First-principles data

According to DFT-PBEsol, the band of the Si-Si stretch of SiH3 bonded to Si (mixed with the Si-Si stretch of SiH2 bonded to two Si; motion of the slab's own bonds; one mode per cell) at the reacting site after the step Si2H6(g) → Si2H5* + H* (at an adatom and the nearest rest atom (bare Si and bare Si)) on clean Si(111)-2×2 with adatoms (1.5 nm² cell) (remark: not checked against measurements; the product may have lower forms; rough, from few k-points) has a per-cell infrared absorption intensity summed over x and y in the surface plane of 2.1 km/mol. According to rev-vdW-DF2, the band of the bend of OH bonded to Si (the 2nd highest in wavenumber of 3 such; one mode per cell) at the reacting site after the step O-SiH2I* + H2O → O-SiH2(OH)* + HI (earlier: SiH2I2 binds at O-H and loses I as HI) on α-cristobalite SiO2(101) with 4.9 single silanols per nm² (1.6 nm² cell) (remark: not checked against measurements; the product may have lower forms) has an IR intensity per cell with the field normal to the surface of 18 km/mol. According to rev-vdW-DF2, the band of the rock of CH3 bonded to C (mixed with the rock of CH3 bonded to N; rock of CH2 bonded to C and N; the 2nd highest in wavenumber of 4 such; 3 modes per cell) at the reacting site after the step Hf(NEtMe)4 → Hf(NEtMe)3* + NEtMe* on bare β-Si3N4(0001) (1.5 nm² cell) (remark: not checked against measurements; the product may have lower forms) has an IR intensity per cell with the field normal to the surface of 1.8 km/mol. According to DFT-PBEsol, the band of the symmetric C-H stretch of CH3 bonded to Si (3 modes per cell) at the reacting site after the step SiMe3(NMe2) → SiMe3* + NMe2* on clean monoclinic HfO2(-111) surface (1.3 nm² per periodic cell) (remark: not checked against measurements; the product may have lower forms; rough, from few k-points) has a per-cell infrared absorption intensity summed over x and y in the surface plane of 9.0 km/mol.